First-principles data

transition-state theory on r2SCAN+rVV10 gives the reaction Zn(C2H5)2(g) + H* → ZnC2H5* + C2H6(g) (exchange with a surface group; the molecule's C atom bonds to the surface group's H atom, and the rest of the molecule stays on the surface) at a surface P atom on hydrogen-covered GaP(001)-(2×2) surface (one H on each dimer, 1.18 nm² cell) (remark: not checked against measurements) a log10 of the rate of crossing the barrier in s⁻¹ (from the gas at 1 Torr, per free site, 400 °C) of 0.8, a log10 of the rate of crossing the barrier in s⁻¹ (from the gas at 1 Torr, per free site, 550 °C) of 1.0, a log10 of the rate of crossing the barrier in s⁻¹ (from the gas at 1 Torr, per free site, 700 °C) of 1.3, a log10 of the rate constant of crossing the barrier in s⁻¹ (from the adsorbed state, 400 °C) of 7.2, a log10 of the rate constant of crossing the barrier in s⁻¹ (from the adsorbed state, 550 °C) of 8.3 and a log10 of the rate constant of crossing the barrier in s⁻¹ (from the adsorbed state, 700 °C) of 9.0.
transition-state theory on r2SCAN+rVV10 predicts that the ligand transfer F* + CCl4 → Cl* + CFCl3, which hands Cl to the added Al atom (originally bonded to 5 F) on α-AlF3(01-12) with one added AlF3 unit (1.92 nm² cell) (remark: this method missed its lab check on barriers; a higher saddle may lie on the way; the barrier may be largely the molecule's release from another site; the products lie above the transition state) has a log10 of the rate of crossing the barrier in s⁻¹ (from the gas at 1 Torr, per free site, 150 °C) of -5.6, a log10 of the rate of crossing the barrier in s⁻¹ (from the gas at 1 Torr, per free site, 250 °C) of -4.1, a log10 of the rate of crossing the barrier in s⁻¹ (from the gas at 1 Torr, per free site, 350 °C) of -3.0, a log10 of the rate constant of crossing the barrier in s⁻¹ (from the adsorbed state, 150 °C) of -2.2, a log10 of the rate constant of crossing the barrier in s⁻¹ (from the adsorbed state, 250 °C) of 0.8 and a log10 of the rate constant of crossing the barrier in s⁻¹ (from the adsorbed state, 350 °C) of 2.8.
transition-state theory on r2SCAN+rVV10 gives the reaction Si-H* + InCl3 → Si-InCl2* + HCl (ligand exchange on a hydrogen-ended surface) on dimerized silicon (100)-(2×1) with one Si–H bond per dimer atom (1.18 nm² cell) (remark: not checked against measurements; a higher saddle may lie on the way; other bonds change too) a log10 of the rate of crossing the barrier in s⁻¹ (from the gas at 1 Torr, per free site, 100 °C) of -2.6, a log10 of the rate of crossing the barrier in s⁻¹ (from the gas at 1 Torr, per free site, 200 °C) of -1.7, a log10 of the rate of crossing the barrier in s⁻¹ (from the gas at 1 Torr, per free site, 300 °C) of -1.1, a log10 of the rate of crossing the barrier in s⁻¹ (from the gas at 1 Torr, per free site, 400 °C) of -0.6, a log10 of the rate constant of crossing the barrier in s⁻¹ (from the adsorbed state, 100 °C) of -0.4 and a log10 of the rate constant of crossing the barrier in s⁻¹ (from the adsorbed state, 200 °C) of 2.4.
transition-state theory on HSE06-D3(BJ)//r2SCAN+rVV10 with a CCSD(T) cluster correction gives the etch step (*O)3SiF + HCl(g) → (*O)2SiClF + *OH (HCl breaking the Si-O back bond; once the site has reacted with 1 HF) on bare α-quartz SiO2(0001), closed by siloxane bridges (1.44 nm² cell) (remark: r2SCAN+rVV10 missed its lab check on barriers) a log10 of the rate of crossing the barrier in s⁻¹ (from the gas at 1 Torr, per free site, 25 °C) of -21.9, a log10 of the rate of crossing the barrier in s⁻¹ (from the gas at 1 Torr, per free site, 250 °C) of -11.6, a log10 of the rate of crossing the barrier in s⁻¹ (from the gas at 1 Torr, per free site, 600 °C) of -6.0, a log10 of the rate constant of crossing the barrier in s⁻¹ (from the adsorbed state, 25 °C) of -16.4 and a log10 of the rate constant of crossing the barrier in s⁻¹ (from the adsorbed state, 250 °C) of -4.7.
transition-state theory on ωB97M-V//r2SCAN+rVV10 predicts that the reaction GaCH3(g) + H* → GaH(CH3)* (insertion in a surface bond) at a surface Ge atom on Ge(110) surface with H termination (1.36 nm² cell) (remark: not checked against measurements) has a log10 of the rate of crossing the barrier in s⁻¹ (from the gas at 1 Torr, per free site, 300 °C) of -5.1, a log10 of the rate of crossing the barrier in s⁻¹ (from the gas at 1 Torr, per free site, 400 °C) of -3.9, a log10 of the rate of crossing the barrier in s⁻¹ (from the gas at 1 Torr, per free site, 500 °C) of -3.1, a log10 of the rate constant of crossing the barrier in s⁻¹ (from the adsorbed state, 300 °C) of 3.9 and a log10 of the rate constant of crossing the barrier in s⁻¹ (from the adsorbed state, 400 °C) of 5.2.
transition-state theory on RPBE//r2SCAN+rVV10 predicts that the reaction Al(CH3)3(g) → Al(CH3)2* + CH3* (dissociative adsorption; Al(CH3)2 goes to the As atom and CH3 to the Ga atom) at two bonded surface atoms (bare Ga and bare As) on clean cation-polar (A) GaAs(111)-2×2 surface (1.66 nm² cell) (remark: r2SCAN+rVV10 missed its lab check on barriers) has a log10 of the rate of crossing the barrier in s⁻¹ (from the gas at 1 Torr, per free site, 400 °C) of -4.6, a log10 of the rate of crossing the barrier in s⁻¹ (from the gas at 1 Torr, per free site, 550 °C) of -3.9 and a log10 of the rate of crossing the barrier in s⁻¹ (from the gas at 1 Torr, per free site, 700 °C) of -3.3.
transition-state theory on ωB97M-V//r2SCAN+rVV10 with a CCSD(T) cluster correction predicts that the ligand transfer F* + In(CH3)3 → CH3* + InF(CH3)2, which hands CH3 to a top Si atom (originally bonded to 3 N and 1 F) on β-Si3N4(0001) surface terminated with 6.0 F and 6.0 NH per nm² (1.50 nm² cell) (remark: r2SCAN+rVV10 missed its lab check on barriers; a higher saddle may lie on the way) has a log10 of the rate of crossing the barrier in s⁻¹ (from the gas at 1 Torr, per free site, 150 °C) of -17.7, a log10 of the rate of crossing the barrier in s⁻¹ (from the gas at 1 Torr, per free site, 250 °C) of -14.6, a log10 of the rate of crossing the barrier in s⁻¹ (from the gas at 1 Torr, per free site, 350 °C) of -12.4, a log10 of the rate constant of crossing the barrier in s⁻¹ (from the adsorbed state, 150 °C) of -11.5, a log10 of the rate constant of crossing the barrier in s⁻¹ (from the adsorbed state, 250 °C) of -7.2 and a log10 of the rate constant of crossing the barrier in s⁻¹ (from the adsorbed state, 350 °C) of -4.3.
transition-state theory on HSE06-D3(BJ)//r2SCAN+rVV10 predicts that the reaction O-Hf(C5H5)(NMe2)2* + H2O → O-Hf(C5H5)(NMe2)(OH)* + HNMe2 (co-reactant's ligand exchange; following O-H* + HfCp(NMe2)3 → O-Hf(C5H5)(NMe2)2* + HNMe2; the grafted Hf is bonded to two O of the surface) on amorphous InGaZnO4 with 6.9 OH/nm² (1.16 nm² cell) (remark: r2SCAN+rVV10 missed its lab check on barriers; a higher saddle may lie on the way; a lower path may exist; one patch of a glass that a learned potential made; the products lie above the transition state; the saddle may be that of another motion) has a log10 of the rate of crossing the barrier in s⁻¹ (from the gas at 1 Torr, per free site, 200 °C) of 4.3, a log10 of the rate of crossing the barrier in s⁻¹ (from the gas at 1 Torr, per free site, 300 °C) of 4.1, a log10 of the rate of crossing the barrier in s⁻¹ (from the gas at 1 Torr, per free site, 400 °C) of 4.0, a log10 of the rate constant of crossing the barrier in s⁻¹ (from the adsorbed state, 100 °C) of 4.1, a log10 of the rate constant of crossing the barrier in s⁻¹ (from the adsorbed state, 200 °C) of 6.2 and a log10 of the rate constant of crossing the barrier in s⁻¹ (from the adsorbed state, 300 °C) of 7.6.
transition-state theory on r2SCAN+rVV10 predicts that the etch step (*Ge)(*Si)GeF2 + HF(g) → (*Si)GeF3 + *GeH (HF breaking the Ge-Ge back bond; once the site has reacted with 1 HF) on H-terminated Si0.5Ge0.5(100)-(2×1) with one H per dimer atom (at the Ge that starts bonded to F at 1.75, F at 1.77, Si at 2.39 and Ge at 2.43 Å, whose 2.43 Å bond breaks, 1.22 nm² cell) (remark: this method missed its lab check on barriers; one random arrangement of the alloy) has a log10 of the rate of crossing the barrier in s⁻¹ (from the gas at 1 Torr, per free site, 25 °C) of -19.9, a log10 of the rate of crossing the barrier in s⁻¹ (from the gas at 1 Torr, per free site, 250 °C) of -10.1, a log10 of the rate of crossing the barrier in s⁻¹ (from the gas at 1 Torr, per free site, 600 °C) of -4.8, a log10 of the rate constant of crossing the barrier in s⁻¹ (from the adsorbed state, 25 °C) of -17.5, a log10 of the rate constant of crossing the barrier in s⁻¹ (from the adsorbed state, 250 °C) of -4.7 and a log10 of the rate constant of crossing the barrier in s⁻¹ (from the adsorbed state, 600 °C) of 2.2.
transition-state theory on RPBE//r2SCAN+rVV10 gives the etch step *SbH + HBr(g) → Br (on 1 Ga) + *SbH-H (HBr splitting its H-Br bond; once the site has reacted with 1 HBr) on bare GaSb(110) (1.58 nm² cell) (remark: not checked against measurements; a barrierless path may exist) a log10 of the rate of crossing the barrier in s⁻¹ (from the gas at 1 Torr, per free site, 250 °C) of -0.8, a log10 of the rate of crossing the barrier in s⁻¹ (from the gas at 1 Torr, per free site, 600 °C) of 0.8, a log10 of the rate constant of crossing the barrier in s⁻¹ (from the adsorbed state, 25 °C) of 3.6 and a log10 of the rate constant of crossing the barrier in s⁻¹ (from the adsorbed state, 250 °C) of 7.7.
transition-state theory on RPBE//r2SCAN+rVV10 gives the reaction O-Sn(OMe)3* + H2O → O-Sn(OH)(OMe)2* + MeOH (co-reactant's ligand exchange; following O-H* + Sn(OMe)4 → O-Sn(OMe)3* + MeOH; the grafted Sn is bonded to two O and one OH of the surface) on β-Ga2O3(010), hydroxylated, terminal OH 5.8 nm⁻², bridging OH 5.8 nm⁻² (1.37 nm² cell) (remark: r2SCAN+rVV10 missed its lab check on barriers) a log10 of the rate of crossing the barrier in s⁻¹ (from the gas at 1 Torr, per free site, 100 °C) of -10.4, a log10 of the rate of crossing the barrier in s⁻¹ (from the gas at 1 Torr, per free site, 200 °C) of -7.9, a log10 of the rate of crossing the barrier in s⁻¹ (from the gas at 1 Torr, per free site, 300 °C) of -6.3, a log10 of the rate of crossing the barrier in s⁻¹ (from the gas at 1 Torr, per free site, 400 °C) of -5.1, a log10 of the rate constant of crossing the barrier in s⁻¹ (from the adsorbed state, 100 °C) of -2.2 and a log10 of the rate constant of crossing the barrier in s⁻¹ (from the adsorbed state, 200 °C) of 0.8.
transition-state theory on ωB97M-V//r2SCAN+rVV10 predicts that the etch step *Ga + *OH + HBr(g) → *Ga-Br + H2O(g) (HBr turning OH into H2O) on GaN(0001), with OH on three in four of the top Ga atoms and H2O on the rest (1.05 nm² cell) (remark: not checked against measurements; a higher saddle may lie on the way; other bonds change too; the polar slab has an unscreened field; the saddle covers only a later part of the step; the saddle may be that of another motion; the surface is metastable, as it has a lower form) has a log10 of the rate of crossing the barrier in s⁻¹ (from the gas at 1 Torr, per free site, 250 °C) of 4.7, a log10 of the rate of crossing the barrier in s⁻¹ (from the gas at 1 Torr, per free site, 600 °C) of 3.3, a log10 of the rate constant of crossing the barrier in s⁻¹ (from the start of the path, 25 °C) of 8.9, a log10 of the rate constant of crossing the barrier in s⁻¹ (from the start of the path, 250 °C) of 10.3 and a log10 of the rate constant of crossing the barrier in s⁻¹ (from the start of the path, 600 °C) of 11.0.
transition-state theory on ωB97M-V//r2SCAN+rVV10 gives the reaction N-AlMe2* + NH2 → N-AlMe(NH2)* + Me (ligand's substitution by a radical; following N-H* + AlMe3 → N-AlMe2* + CH4; the grafted Al is bonded to one N and one NH2 of the surface) on NH2- and H-covered AlN(10-10), each outermost Al bearing one NH2 and each outermost N one H (0.93 nm² cell) (remark: not checked against measurements) a log10 of the rate of crossing the barrier in s⁻¹ (from the gas at 1 Torr, per free site, 100 °C) of -9.0, a log10 of the rate of crossing the barrier in s⁻¹ (from the gas at 1 Torr, per free site, 200 °C) of -6.5, a log10 of the rate of crossing the barrier in s⁻¹ (from the gas at 1 Torr, per free site, 300 °C) of -4.9, a log10 of the rate of crossing the barrier in s⁻¹ (from the gas at 1 Torr, per free site, 400 °C) of -3.7, a log10 of the rate constant of crossing the barrier in s⁻¹ (from the adsorbed state, 100 °C) of -2.7 and a log10 of the rate constant of crossing the barrier in s⁻¹ (from the adsorbed state, 200 °C) of 0.5.
transition-state theory on rev-vdW-DF2//r2SCAN+rVV10 gives the reaction HCl(g) → Cl* + H* (dissociative adsorption; Cl goes to the In adatom and H to the In rest atom) at an adatom and the nearest rest atom (bare In and bare In) on clean InN(0001)-2×2 with In adatoms (1.30 nm² cell) (remark: r2SCAN+rVV10 missed its lab check on barriers; a barrierless path may exist; its electronic state is in doubt; the path was followed in a higher electronic state) a log10 of the rate of crossing the barrier in s⁻¹ (from the gas at 1 Torr, per free site, 400 °C) of 4.0, a log10 of the rate of crossing the barrier in s⁻¹ (from the gas at 1 Torr, per free site, 550 °C) of 3.9 and a log10 of the rate of crossing the barrier in s⁻¹ (from the gas at 1 Torr, per free site, 700 °C) of 3.8.
transition-state theory on RPBE//r2SCAN+rVV10 gives the etch step (*NH)2(*O)SiF + HCl(g) → (*NH)2SiClF + *OH (HCl breaking the Si-O back bond) on amorphous Si2N2O surface bearing 1.7 NH2 groups, 3.4 OH groups and 3.4 NH groups per square nanometer (at the Si that starts bonded to F at 1.59, O at 1.64, N at 1.69 and N at 1.71 Å, whose 1.64 Å bond breaks, 1.18 nm² cell) (remark: r2SCAN+rVV10 missed its lab check on barriers; a higher saddle may lie on the way; its edge-sharing tetrahedra may be unusually reactive; one patch of a glass that a learned potential made; one site of one small amorphous model; the surface is metastable, as it has a lower form) a log10 of the rate of crossing the barrier in s⁻¹ (from the gas at 1 Torr, per free site, 250 °C) of -14.7 and a log10 of the rate of crossing the barrier in s⁻¹ (from the gas at 1 Torr, per free site, 600 °C) of -7.7.